r2SCAN+rVV10 gives an F atom (bonded to 2 Hf of the surface) of reacted XeF2 (split into Xe (with no bond to the surface) and 2 × F (on Hf)) on hydroxylated monoclinic HfO2(-111), with 2.3 terminal OH, 2.3 bridging OH and 2.3 H2O per nm² (coverage 0.76 per nm²) (remark: other products may be lower) a closest F–Hf contact distance to the surface of 2.12 Å, a d_max(F–Hf) to the surface of 2.31 Å and a vertical position with respect to the top non-H surface atom prior to adsorption of -0.7 Å.